DFT results

r2SCAN+U run on Ba2CaCuV2F14 [C2/c] finished: shortest Cu–F bond length = 1.89 Å, shortest V–F bond length = 1.89 Å, shortest Ca–F bond length = 2.27 Å, shortest Ba–F bond length = 2.67 Å
DFT-r2SCAN run on Ca3Ni2Sn3 [C2/m] finished: shortest Ni–Sn bond length = 2.52 Å, shortest Ca–Ni bond length = 2.69 Å, shortest Ca–Sn bond length = 3.24 Å
r2SCAN+U+rVV10 run on cesium copper manganese chloride (Cs2Cu2MnCl6) [C2/m] finished: shortest Cu–Cl bond length = 2.22 Å, shortest Mn–Cl bond length = 2.53 Å, shortest Cs–Cu bond length = 3.50 Å
r2SCAN+rVV10 run on rubidium chromium selenide (Rb4CrSe4) [P42/nmc] finished: shortest Cr–Se bond length = 2.33 Å, shortest Rb–Se bond length = 3.47 Å
DFT-r2SCAN run on intermetallic La5AuIn2 [Pbam] finished: shortest La–Au bond length = 3.10 Å, shortest La–In bond length = 3.34 Å
DFT-r2SCAN run on potassium osmium nitride (K3OsN3) [Cmcm] finished: shortest Os–N bond length = 1.76 Å, shortest K–N bond length = 2.80 Å
r2SCAN+rVV10 run on barium yttrium gold telluride (BaYAuTe3) [P21/m] finished: shortest Au–Te bond length = 2.82 Å, shortest Y–Te bond length = 3.02 Å, shortest Ba–Te bond length = 3.47 Å
DFT-r2SCAN run on BaOs(PO4)2 [C2/m] finished: shortest P–O bond length = 1.51 Å, shortest Os–O bond length = 1.96 Å, shortest Ba–O bond length = 2.78 Å
r2SCAN+rVV10 run on C6H8N4O2 [P21/c] finished: shortest H–N bond length = 1.02 Å, shortest C–O bond length = 1.25 Å, shortest C–N bond length = 1.33 Å
r2SCAN+U+rVV10 run on thallium manganese palladium bromide (Tl2MnPdBr6) [C2/m] finished: shortest Pd–Br bond length = 2.45 Å, shortest Mn–Br bond length = 2.58 Å, shortest Tl–Pd bond length = 3.24 Å
DFT-r2SCAN run on intermetallic ScNiRu [Imma] finished: nearest-neighbour Ni–Ni distance = 2.45 Å, nearest-neighbour Ru–Ru distance = 2.48 Å, shortest Sc–Ru bond length = 2.90 Å
DFT-r2SCAN run on HfZrFe2Ir2Al2 [P-4m2] finished: shortest Fe–Al bond length = 2.66 Å, shortest Hf–Fe bond length = 2.66 Å, shortest Hf–Ir bond length = 2.66 Å, shortest Ir–Al bond length = 2.66 Å, shortest Zr–Fe bond length = 2.67 Å
DFT-r2SCAN run on intermetallic MnAg2Au [Pmm2] finished: shortest Mn–Au bond length = 2.74 Å, nearest-neighbour Ag–Ag distance = 2.82 Å
r2SCAN+U run on thallium barium cerium bromide (TlBaCeBr6) [P-31c] finished: shortest Ce–Br bond length = 2.93 Å, shortest Ba–Br bond length = 3.23 Å, shortest Tl–Br bond length = 3.36 Å
DFT-r2SCAN run on strontium copper nitride (Sr6Cu2N) [P21/c] finished: shortest Sr–N bond length = 2.59 Å, shortest Sr–Cu bond length = 3.14 Å
DFT-r2SCAN run on Ta6NbPd [Cmmm] finished: shortest Ta–Nb bond length = 2.78 Å, nearest-neighbour Ta–Ta distance = 2.81 Å, shortest Ta–Pd bond length = 2.85 Å
DFT-r2SCAN run on La3Cd2Sb3O14 [R-3m] finished: shortest Sb–O bond length = 1.95 Å, shortest Cd–O bond length = 2.12 Å, shortest La–O bond length = 2.37 Å
DFT-r2SCAN run on intermetallic Hf6NiRu5 [Immm] finished: shortest Hf–Ni bond length = 2.78 Å, shortest Hf–Ru bond length = 2.79 Å
DFT-r2SCAN run on La3FeC3 [Cmcm] finished: shortest Fe–C bond length = 1.81 Å, shortest La–C bond length = 2.54 Å
DFT-r2SCAN run on yttrium scandium gallium carbide (Y2Sc4Ga3C3) [C2/c] finished: shortest Sc–C bond length = 2.25 Å, shortest Y–C bond length = 2.49 Å, nearest-neighbour Ga–Ga distance = 2.90 Å
DFT-r2SCAN run on francium sodium ytterbium fluoride (Fr2NaYbF6) [Fm-3m] finished: shortest Yb–F bond length = 2.15 Å, shortest Na–F bond length = 2.40 Å, shortest Fr–F bond length = 3.22 Å
r2SCAN+U+rVV10 run on Cu2SbBr6 [C2/m] finished: shortest Cu–Br bond length = 2.37 Å, shortest Sb–Br bond length = 2.78 Å
DFT-r2SCAN run on intermetallic Sc8FeAl2 [C2/m] finished: shortest Sc–Fe bond length = 2.68 Å, shortest Sc–Al bond length = 2.84 Å
DFT-r2SCAN run on intermetallic Y4RuRh [C2/c] finished: shortest Y–Rh bond length = 2.82 Å, shortest Y–Ru bond length = 2.82 Å
r2SCAN+rVV10 run on rubidium protactinium uranium arsenide (Rb3Pa2UAs6) [C2/m] finished: shortest U–As bond length = 2.83 Å, shortest Pa–As bond length = 2.85 Å, shortest Rb–As bond length = 3.51 Å
r2SCAN+U+rVV10 run on Na5MnI8 [Cmmm] finished: shortest Mn–I bond length = 2.79 Å, shortest Na–I bond length = 3.12 Å
DFT-r2SCAN run on rhombohedral Sm2Fe17N3 finished: shortest Fe–N bond length = 1.90 Å, nearest-neighbour Fe–Fe distance = 2.40 Å, shortest Sm–N bond length = 2.53 Å
r2SCAN+rVV10 run on intermetallic Ba3ScBi3 [Cmce] finished: shortest Sc–Bi bond length = 2.86 Å, shortest Ba–Bi bond length = 3.48 Å
DFT-r2SCAN run on cerium gadolinium sulfide (CeGd3S4) [C2/m] finished: shortest Gd–S bond length = 2.78 Å, shortest Ce–S bond length = 2.87 Å
r2SCAN+rVV10 run on potassium magnesium iodide (K2MgI4) [P21/m] finished: shortest Mg–I bond length = 2.71 Å, shortest K–I bond length = 3.49 Å
DFT-r2SCAN run on lithium manganese hafnium sulfide (Li2MnHfS4) [P2/m] finished: shortest Hf–S bond length = 2.53 Å, shortest Mn–S bond length = 2.57 Å, shortest Li–S bond length = 2.59 Å
DFT-r2SCAN run on sodium cerium titanium selenide (Na2CeTiSe4) [P2/m] finished: shortest Ti–Se bond length = 2.65 Å, shortest Ce–Se bond length = 2.91 Å, shortest Na–Se bond length = 2.93 Å